DFT results

PW91 run on zinc-blende NbN (remark: without LO-TO splitting) finished: ω_max(Γ) = 417 cm⁻¹